formula, symmetry, theory, result
Ba2NiRhIn6, R-3m, DFT-r2SCAN, reflectance at a wavelength of 450 nm 57 %; reflectance at a wavelength of 550 nm 57 %; reflectance at a wavelength of 633 nm 61 %; reflectance at a wavelength of 650 nm 61 %
Ag6Ba2GaZn, "R-3m, rhombohedral", DFT-r2SCAN, shear modulus G 15.9 GPa; Young's modulus (Y) 43.4 GPa; Poisson's ratio 0.36; mass per unit volume 7.06 g cm⁻³; bulk modulus −V(∂P/∂V) 53.2 GPa; universal elastic anisotropy index 1.6
FeSi3V12, "Pmmm, orthorhombic", DFT-r2SCAN, mean Bader atomic volume of vanadium 11.2 Å3; mean Bader atomic volume of iron 15.9 Å3; mean Bader atomic volume of silicon 17.5 Å3
Ag5Au2In, "Pbam, orthorhombic", DFT-r2SCAN, atomic volume 17.8 A^3/atom
CoFe4, "C2/m, monoclinic", DFT-r2SCAN, net magnetization 2.52 T; spin polarization at the Fermi level -41 %
K2Pb2SeTe2, "C2/m, monoclinic", r2SCAN+rVV10, ΔE(VB1–VB2) 0.96 eV
IrMgNi, "Imma, orthorhombic", DFT-r2SCAN, imaginary dielectric function ε2 (interband only) at 3 eV 9.8; imaginary dielectric function ε2 (interband only) at 5 eV 6.2
Cs2Rb2SeTe, "P4mm, tetragonal", r2SCAN+rVV10, conduction-band density-of-states effective mass 0.34 m₀; effective density of states at the conduction band edge at room temperature 4.9e+18 cm⁻³; energy of the next conduction band above the lowest one 0.63 eV; hole effective mass mp* 4.3 m₀; hole density-of-states effective mass 9.3 m₀; NV (300 K) 7.1e+20 cm⁻³
Hf2PaSe6, "C2/m, monoclinic", r2SCAN+rVV10, modulus of the Pa atomic spin moment with SO coupling 0.61 μ_B; net spin moment with SOC 0.86 μB per formula unit
Au3Ba2Zn6, "P-62m, hexagonal", DFT-r2SCAN, atomic volume 22.1 A^3/atom
GeO2, "I-42d, tetragonal", DFT-r2SCAN, conduction-band density-of-states effective mass 0.49 m₀; effective density of states at the conduction band edge at room temperature 8.6e+18 cm⁻³; energy of the next conduction band above the lowest one 4.42 eV; hole effective mass mp* 5.3 m₀; hole density-of-states effective mass 14 m₀; NV (300 K) 1.3e+21 cm⁻³
Ba2Pt6CuSi, R-3m, DFT-r2SCAN, unscreened Drude plasma energy 2.59 eV; lowest bare plasma energy over all polarisations 1.14 eV; lowest plasmon energy 21.50 eV; negative of the ratio of the real to the imaginary part of the permittivity at 633 nm 0.04; solar absorptance of an opaque sample 44 %; visible light transmittance of a 10 nm film 26 %
F6Fr2W, "I4/mmm, tetragonal", DFT-HSE06, calculated smallest direct gap 2.13 eV
Al9MgPt2, "I41/amd, tetragonal", DFT-r2SCAN, C_abs/V of a small sphere in water (400–700 nm) 9.8 μm²/μm³; C_abs/V of a small sphere in water (700–1350 nm) 3.0 μm²/μm³
VTc2O9, Cmc21, r2SCAN+rVV10 shifted to the HSE06 gap, refractive index in the long-wavelength limit 2.33; high-frequency relative permittivity 5.43; n at 589 nm 3.05; static electronic birefringence 0.298; optical anisotropy Δn (589 nm) 1.688; threshold energy for direct absorption of 1 per micrometer 2.16 eV
Al4Ba2CuPd, "Amm2, orthorhombic", DFT-r2SCAN, real relative permittivity (n² − k²) at 633 nm -0.86; imaginary dielectric function ε2(633 nm) 11